Calculated properties

According to HSE, scandium silicide (ScSi2) (I41/amd) (remark: doubtful: it includes the strain energy of another functional's geometry) has an enthalpy of formation of -0.38 eV per atom.